Calculated properties

When CuSn4 (Ccce) is calculated with PBE, the heat of formation is 0.02 eV atom⁻¹. When SrAg2O2 (I41/amd, tetragonal) is calculated with PBEsol, the heat of formation is -1.16 eV atom⁻¹. We ran PBEsol on Na4Ag4SeSTe2 (I4mm, tetragonal) and found that its heat of formation is -0.54 eV atom⁻¹. We ran PW91 on Cd2Zn2SnGeO8 (Pmm2, orthorhombic) (remark: doubtful: it includes the strain energy of another functional's geometry) and found that its heat of formation is -1.40 eV atom⁻¹. We ran PET-OMat-S+D3(BJ) (machine-learned potential) on a nanosheet of BiSbSe3 (R3m, rhombohedral) (1L) and found that its heat of formation is -0.27 eV atom⁻¹. When Ir2RhCo9 (P-62m, hexagonal) is calculated with PET-OMat-S (machine-learned potential), the heat of formation is 0.04 eV atom⁻¹. We ran MACE-MPA-0+D3(BJ) (machine-learned potential) on Pb3SiGe2Cl18 (R32, rhombohedral) and found that its heat of formation is -1.15 eV atom⁻¹. We ran LDA on a nanosheet of SnSb2Te4 (R-3m, rhombohedral) (1L) and found that its heat of formation is -0.12 eV atom⁻¹. When TlGaTeS (R3m, rhombohedral) is calculated with r²SCAN+SOC (remark: doubtful: it includes the strain energy of another functional's geometry), the heat of formation is -0.28 eV atom⁻¹. When Fe2Pt3Pd3 (P4mm, tetragonal) is calculated with PBE, the heat of formation is -0.15 eV atom⁻¹. We ran PBE on Fe4AsP (P4mm) (remark: not the ground state) and found that its heat of formation is -0.22 eV atom⁻¹. When YSc4In2N7 (Cm, monoclinic) is calculated with PBEsol, the heat of formation is -1.38 eV atom⁻¹.